With DD-RSH-CAM, we obtain for substitutional tantalum on the silicon site (Ta_Si) in tetragonal ordered Ge0.25Si0.75 (space group P-4m2) (an ordered alloy, on the 2g site with 2 Si + 2 Ge neighbours at a mean 2.38 Å) (remark: a charge may not be stable; unreliable, as a larger cell changes the relaxation energy greatly; this method missed its lab check on levels) a relaxation energy (hole capture at charge 0) of 0.26 eV.

With DD-r2SCAN, we obtain for the nitrogen-hydrogen pair (N_O–H_i) in β-gallium sesquioxide (space group C2/m) (on the O site with 3 Ga neighbours at a mean 1.87 Å, net spin 1 μB at charge +1 and 0 μB at charge 0, in a metastable form at charge 0) (remark: one charge is never the lowest (negative U); such values missed their lab check) a relaxation energy (charge +1, from the geometry of charge 0) of 1.15 eV, a Huang Rhys factor (charge +1, from the geometry of charge 0) of 24, an effective phonon energy (charge +1, along the +1/0 configuration coordinate) of 42 meV, a relaxation energy (charge 0, from the geometry of charge +1) of 1.18 eV, a Huang Rhys factor (charge 0, from the geometry of charge +1) of 24 and an effective phonon energy (charge 0, along the +1/0 configuration coordinate) of 44 meV.

With DFT-r2SCAN, we obtain for the aluminum-indium pair (Al_Si–In_Si) in elemental silicon (net spin 0 μB at charge 0 and 1 μB at charge -1) (remark: such values missed their lab check) a relaxation energy (charge 0, from the geometry of charge -1) of 0.13 eV, a Huang Rhys factor (charge 0, from the geometry of charge -1) of 6.2, an effective phonon energy (charge 0, along the 0/-1 configuration coordinate) of 20 meV, a relaxation energy (charge -1, from the geometry of charge 0) of 0.17 eV, a Huang Rhys factor (charge -1, from the geometry of charge 0) of 6.6 and an effective phonon energy (charge -1, along the 0/-1 configuration coordinate) of 26 meV.

With DFT-r2SCAN, we obtain for the beryllium-vacancy pair (Be_Al–V_N) in aluminium nitride (net spin 1 μB at charge +1 and 0 μB at charge 0) (remark: such values missed their lab check) a relaxation energy (charge +1, from the geometry of charge 0) of 1.03 eV, a Huang Rhys factor (charge +1, from the geometry of charge 0) of 25, an effective phonon energy (charge +1, along the +1/0 configuration coordinate) of 36 meV, a relaxation energy (charge 0, from the geometry of charge +1) of 1.15 eV, a Huang Rhys factor (charge 0, from the geometry of charge +1) of 24 and an effective phonon energy (charge 0, along the +1/0 configuration coordinate) of 43 meV.

Calculations on the platinum interstitial (Pt_i) in corundum (aluminum(III) oxide) (net spin 1 μB at charge -1 and 0 μB at charge -2, in a metastable form at charge -1) with DFT-r2SCAN (remark: one charge is never the lowest (negative U); such values missed their lab check) yield a relaxation energy (charge -1, from the geometry of charge -2) of 1.71 eV and a relaxation energy (charge -2, from the geometry of charge -1) of 2.41 eV.

Calculations on Al on Ga's site next to interstitial H in wurtzite GaN (space group P63mc) (net spin 1 μB at charge 0 and 0 μB at charge -1) with HISS (remark: one charge is never the lowest (negative U); the pair isn't bound at some charges; such values missed their lab check) yield a relaxation energy (charge 0, from the geometry of charge -1) of 1.09 eV, a Huang Rhys factor (charge 0, from the geometry of charge -1) of 23, an effective phonon energy (charge 0, along the 0/-1 configuration coordinate) of 44 meV, a relaxation energy (charge -1, from the geometry of charge 0) of 1.29 eV, a Huang Rhys factor (charge -1, from the geometry of charge 0) of 24 and an effective phonon energy (charge -1, along the 0/-1 configuration coordinate) of 51 meV.

With DFT-HSE06, we obtain for substitutional nitrogen on the oxygen site (N_O) in ordered Hf0.5Zr0.5O2 (space group Pc) (on the O site with 2 Hf + 2 Zr neighbours at a mean 2.19 Å, net spin 1 μB at charge 0 and 0 μB at charge -1, in a metastable form at charge 0) (remark: one charge is never the lowest (negative U); such values missed their lab check) a relaxation energy (charge 0, from the geometry of charge -1) of 1.13 eV, a Huang Rhys factor (charge 0, from the geometry of charge -1) of 33, an effective phonon energy (charge 0, along the 0/-1 configuration coordinate) of 28 meV, a relaxation energy (charge -1, from the geometry of charge 0) of 1.27 eV, a Huang Rhys factor (charge -1, from the geometry of charge 0) of 35 and an effective phonon energy (charge -1, along the 0/-1 configuration coordinate) of 31 meV.

With DFT-HSE06, we obtain for substitutional nitrogen on the oxygen site (N_O) in anatase titanium(IV) oxide (space group I41/amd) (net spin 0 μB at charge +1 and 1 μB at charge 0, in a metastable form at charge +1) (remark: one charge is never the lowest (negative U); a lower electronic state was found; such values missed their lab check) a relaxation energy (charge +1, from the geometry of charge 0) of 0.83 eV, a Huang Rhys factor (charge +1, from the geometry of charge 0) of 17, an effective phonon energy (charge +1, along the +1/0 configuration coordinate) of 41 meV, a relaxation energy (charge 0, from the geometry of charge +1) of 1.01 eV, a Huang Rhys factor (charge 0, from the geometry of charge +1) of 19 and an effective phonon energy (charge 0, along the +1/0 configuration coordinate) of 48 meV.

Calculations on substitutional nitrogen on the oxygen site (N_O) in baddeleyite (zirconium(IV) oxide) (on the O site with 3 Zr neighbours at a mean 2.09 Å, net spin 0 μB at charge +1 and 1 μB at charge 0) with DFT-r2SCAN (remark: one charge is never the lowest (negative U); a lower electronic state was found; from an extrapolated curve; such values missed their lab check) yield a relaxation energy (charge 0, from the geometry of charge +1) of 3.61 eV.

With DFT-r2SCAN, we obtain for the magnesium-silicon pair (Mg_Si–Si_N) in beta-trisilicon tetranitride (on the N site with 3 Si neighbours at a mean 1.73 Å, net spin 1 μB at charge 0 and 0 μB at charge -1, in a metastable form at charge -1) (remark: such values missed their lab check) a relaxation energy (charge 0, from the geometry of charge -1) of 0.85 eV, a Huang Rhys factor (charge 0, from the geometry of charge -1) of 17, an effective phonon energy (charge 0, along the 0/-1 configuration coordinate) of 41 meV, a relaxation energy (charge -1, from the geometry of charge 0) of 0.83 eV, a Huang Rhys factor (charge -1, from the geometry of charge 0) of 16 and an effective phonon energy (charge -1, along the 0/-1 configuration coordinate) of 42 meV.

Calculations on the silicon-hydrogen pair (Si_Zn–H_i) in zinc monoxide (net spin 1 μB at charge +2 and 0 μB at charge +1) with DFT-r2SCAN (remark: one charge is never the lowest (negative U); the pair isn't bound at some charges; from an extrapolated curve; such values missed their lab check) yield a relaxation energy (charge +2, from the geometry of charge +1) of 1.04 eV and a Huang Rhys factor (charge +2, from the geometry of charge +1) of 27.

Calculations on the hafnium-fluorine pair (Hf_Si–F_i) in α-quartz silicon(IV) oxide (net spin 1 μB at charge 0 and 0 μB at charge -1, in a metastable form at charge 0) with HISS (remark: such values missed their lab check) yield a relaxation energy (charge 0, from the geometry of charge -1) of 1.78 eV, a Huang Rhys factor (charge 0, from the geometry of charge -1) of 46, an effective phonon energy (charge 0, along the 0/-1 configuration coordinate) of 34 meV, a relaxation energy (charge -1, from the geometry of charge 0) of 2.24 eV, a Huang Rhys factor (charge -1, from the geometry of charge 0) of 66 and an effective phonon energy (charge -1, along the 0/-1 configuration coordinate) of 30 meV.

Calculations on the tin-lithium pair (Sn_Hf–Li_i) in m-hafnium(IV) oxide (net spin 0 μB at charge +1 and 1 μB at charge 0) with DFT-HSE06 (remark: one charge is never the lowest (negative U); from an extrapolated curve; such values missed their lab check) yield a relaxation energy (charge 0, from the geometry of charge +1) of 1.22 eV and a Huang Rhys factor (charge 0, from the geometry of charge +1) of 27.

Calculations on the fluorine-vacancy pair (F_O–V_In) in c-diindium trioxide (on the In site with 6 O neighbours at a mean 2.19 Å, net spin 1 μB at charge -1 and 0 μB at charge -2) with DD-r2SCAN (remark: one charge is never the lowest (negative U); such values missed their lab check) yield a relaxation energy (charge -1, from the geometry of charge -2) of 1.15 eV, a Huang Rhys factor (charge -1, from the geometry of charge -2) of 38, an effective phonon energy (charge -1, along the -1/-2 configuration coordinate) of 26 meV, a relaxation energy (charge -2, from the geometry of charge -1) of 1.27 eV, a Huang Rhys factor (charge -2, from the geometry of charge -1) of 38 and an effective phonon energy (charge -2, along the -1/-2 configuration coordinate) of 30 meV.

With DFT-r2SCAN, we obtain for the hydrogen interstitial (H_i) in cuprite red copper oxide (net spin 0 μB at charge +1 and 1 μB at charge 0, in a metastable form at charge 0) (remark: from an extrapolated curve; such values missed their lab check) a relaxation energy (charge 0, from the geometry of charge +1) of 0.48 eV.

Calculations on the oxygen self-interstitial (O_i) in hexagonal lanthanum sesquioxide (net spin 1 μB at charge +1 and 0 μB at charge 0) with DFT-r2SCAN (remark: one charge is never the lowest (negative U); one charge would lose its carrier to a band; from an extrapolated curve; such values missed their lab check) yield a relaxation energy (charge +1, from the geometry of charge 0) of 0.59 eV and a Huang Rhys factor (charge +1, from the geometry of charge 0) of 27.

Calculations on Li on C's site in C (space group Fd-3m) (net spin 2 μB at charge +1 and 3 μB at charge 0) with DFT-HSE06 (remark: the spin is unsure; such values missed their lab check) yield a relaxation energy (charge +1, from the geometry of charge 0) of 0.21 eV, a Huang Rhys factor (charge +1, from the geometry of charge 0) of 5.4, an effective phonon energy (charge +1, along the +1/0 configuration coordinate) of 38 meV, a relaxation energy (charge 0, from the geometry of charge +1) of 0.37 eV, a Huang Rhys factor (charge 0, from the geometry of charge +1) of 6.0 and an effective phonon energy (charge 0, along the +1/0 configuration coordinate) of 62 meV.

With HISS, we obtain for the beryllium-chlorine pair (Be_Si–Cl_C) in 4H-carborundum (space group P63mc) (on the hexagonal site of C and the quasi-cubic site of Si, net spin 0 μB at charge +1 and 1 μB at charge 0, in a metastable form at charge +1) (remark: such values missed their lab check) a relaxation energy (charge +1, from the geometry of charge 0) of 0.81 eV, a Huang Rhys factor (charge +1, from the geometry of charge 0) of 14, an effective phonon energy (charge +1, along the +1/0 configuration coordinate) of 53 meV, a relaxation energy (charge 0, from the geometry of charge +1) of 0.56 eV, a Huang Rhys factor (charge 0, from the geometry of charge +1) of 10 and an effective phonon energy (charge 0, along the +1/0 configuration coordinate) of 50 meV.

With DFT-HSE06, we obtain for Sb on Hf's site in HfSiO4 (space group I41/amd) (net spin 1 μB at charge -2 and 0 μB at charge -3) (remark: one charge is never the lowest (negative U); a lower electronic state was found; such values missed their lab check) a relaxation energy (charge -2, from the geometry of charge -3) of 2.62 eV and a relaxation energy (charge -3, from the geometry of charge -2) of 1.60 eV.

Calculations on substitutional antimony on the aluminum site (Sb_Al) in rhombohedral perovskite lanthanum aluminium oxide (net spin 0 μB at charge +2 and 1 μB at charge +1) with HISS (remark: one charge is never the lowest (negative U); such values missed their lab check) yield a relaxation energy (charge +2, from the geometry of charge +1) of 1.81 eV, a Huang Rhys factor (charge +2, from the geometry of charge +1) of 25, an effective phonon energy (charge +2, along the +2/+1 configuration coordinate) of 72 meV, an effective phonon energy (charge +1, along the +2/+1 configuration coordinate) of 68 meV and an emission width at 0 K (hole capture at charge +1) of 0.81 eV.

With DFT-HSE06, we obtain for substitutional technetium on the magnesium site (Tc_Mg) in magnesium monoxide (net spin 2 μB at charge +1 and 1 μB at charge 0) (remark: such values missed their lab check) a relaxation energy (charge +1, from the geometry of charge 0) of 1.19 eV, a Huang Rhys factor (charge +1, from the geometry of charge 0) of 15, an effective phonon energy (charge +1, along the +1/0 configuration coordinate) of 77 meV, a relaxation energy (charge 0, from the geometry of charge +1) of 1.21 eV, a Huang Rhys factor (charge 0, from the geometry of charge +1) of 15 and an effective phonon energy (charge 0, along the +1/0 configuration coordinate) of 76 meV.

With DFT-HSE06, we obtain for Mg on Ge's site in alpha-quartz GeO2 (space group P3121) (net spin 0 μB at charge 0 and 1 μB at charge -1, in a metastable form at charge -1) (remark: it has rearranged away from the named sites; from an extrapolated curve; such values missed their lab check) a relaxation energy (charge -1, from the geometry of charge 0) of 1.99 eV.

Calculations on substitutional antimony on the yttrium site (Sb_Y) in cubic yttrium sesquioxide (space group Ia-3) (on the Y site with 6 O neighbours at a mean 2.28 Å, net spin 0 μB at charge 0 and 1 μB at charge -1, in a metastable form at charge -1) with DFT-HSE06 (remark: one charge is never the lowest (negative U); such values missed their lab check) yield a relaxation energy (charge 0, from the geometry of charge -1) of 1.82 eV, a Huang Rhys factor (charge 0, from the geometry of charge -1) of 77, an effective phonon energy (charge 0, along the 0/-1 configuration coordinate) of 21 meV and an effective phonon energy (charge -1, along the 0/-1 configuration coordinate) of 21 meV.

Calculations on substitutional technetium on the indium site (Tc_In) in indium monophosphide (net spin 2 μB at charge +2 and 1 μB at charge +1) with DFT-HSE06 (remark: such values missed their lab check) yield a relaxation energy (charge +2, from the geometry of charge +1) of 0.11 eV, a Huang Rhys factor (charge +2, from the geometry of charge +1) of 5.2, an effective phonon energy (charge +2, along the +2/+1 configuration coordinate) of 18 meV, a relaxation energy (charge +1, from the geometry of charge +2) of 0.11 eV, a Huang Rhys factor (charge +1, from the geometry of charge +2) of 5.1 and an effective phonon energy (charge +1, along the +2/+1 configuration coordinate) of 19 meV.

With HISS, we obtain for substitutional osmium on the titanium site (Os_Ti) in tetragonal strontium titanium trioxide (space group I4/mcm) (net spin 2 μB at charge +2 and 3 μB at charge +1) (remark: depends on the cell's size; may include a distortion of the host itself; such values missed their lab check) a relaxation energy (charge +2, from the geometry of charge +1) of 0.98 eV, a Huang Rhys factor (charge +2, from the geometry of charge +1) of 17, an effective phonon energy (charge +2, along the +2/+1 configuration coordinate) of 51 meV, a relaxation energy (charge +1, from the geometry of charge +2) of 1.01 eV, a Huang Rhys factor (charge +1, from the geometry of charge +2) of 17 and an effective phonon energy (charge +1, along the +2/+1 configuration coordinate) of 52 meV.

With DD-r2SCAN, we obtain for substitutional nitrogen on the oxygen site (N_O) in rutile tin(IV) oxide (net spin 2 μB at charge +1 and 1 μB at charge 0) (remark: one charge is never the lowest (negative U); such values missed their lab check) a relaxation energy (charge +1, from the geometry of charge 0) of 1.02 eV, a Huang Rhys factor (charge +1, from the geometry of charge 0) of 33, an effective phonon energy (charge +1, along the +1/0 configuration coordinate) of 25 meV, a relaxation energy (charge 0, from the geometry of charge +1) of 1.49 eV, a Huang Rhys factor (charge 0, from the geometry of charge +1) of 38 and an effective phonon energy (charge 0, along the +1/0 configuration coordinate) of 36 meV.

With DFT-HSE06, we obtain for the boron-nitrogen pair (B_Ge–N_Ge) in germanium (net spin 0 μB at charge 0 and 1 μB at charge -1) (remark: the pair isn't bound at some charges; such values missed their lab check) a relaxation energy (charge 0, from the geometry of charge -1) of 0.08 eV, a Huang Rhys factor (charge 0, from the geometry of charge -1) of 3.8, an effective phonon energy (charge 0, along the 0/-1 configuration coordinate) of 21 meV, a relaxation energy (charge -1, from the geometry of charge 0) of 0.06 eV, a Huang Rhys factor (charge -1, from the geometry of charge 0) of 3.4 and an effective phonon energy (charge -1, along the 0/-1 configuration coordinate) of 19 meV.

With DD-RSH-CAM, we obtain for substitutional calcium on the aluminum site (Ca_Al) in aluminium antimonide (remark: a charge may not be stable; unreliable, as a larger cell changes the relaxation energy greatly; this method missed its lab check on levels) a relaxation energy (electron capture at charge 0) of 0.32 eV and a mean phonon energy (electron capture at charge 0) of 19 meV.

With DFT-r2SCAN, we obtain for La on Zr's site in ZrSiO4 (space group I41/amd) (net spin 2 μB at charge +1 and 1 μB at charge 0) (remark: less sure for a partly filled level; one charge would lose its carrier to a band; depends on the cell's size; such values missed their lab check) a relaxation energy (charge +1, from the geometry of charge 0) of 0.31 eV, a Huang Rhys factor (charge +1, from the geometry of charge 0) of 3.5, an effective phonon energy (charge +1, along the +1/0 configuration coordinate) of 33 meV, a relaxation energy (charge 0, from the geometry of charge +1) of 0.31 eV, a Huang Rhys factor (charge 0, from the geometry of charge +1) of 3.6 and an effective phonon energy (charge 0, along the +1/0 configuration coordinate) of 37 meV.

Calculations on Ga on As's site next to a vacancy of As in zinc-blende GaAs (space group F-43m) (net spin 1 μB at charge -2 and 0 μB at charge -3, in a metastable form at charge -2) with HISS (remark: one charge is never the lowest (negative U); the same atoms are lower as another defect; such values missed their lab check) yield a relaxation energy (charge -2, from the geometry of charge -3) of 0.21 eV, a Huang Rhys factor (charge -2, from the geometry of charge -3) of 14, an effective phonon energy (charge -2, along the -2/-3 configuration coordinate) of 15 meV, a relaxation energy (charge -3, from the geometry of charge -2) of 0.28 eV, a Huang Rhys factor (charge -3, from the geometry of charge -2) of 16 and an effective phonon energy (charge -3, along the -2/-3 configuration coordinate) of 18 meV.

Calculations on N on O's site next to Si on Ga's site in InGaZnO4 (space group P2/m) (with its cations ordered, on the O site with 2 Ga + 2 Zn neighbours at a mean 2.03 Å, net spin 0 μB at charge +2 and 1 μB at charge +1, in a metastable form at charge +2) with DFT-r2SCAN (remark: one charge would lose its carrier to a band; from an extrapolated curve; such values missed their lab check) yield a relaxation energy (charge +2, from the geometry of charge +1) of 0.46 eV and a relaxation energy (charge +1, from the geometry of charge +2) of 3.88 eV.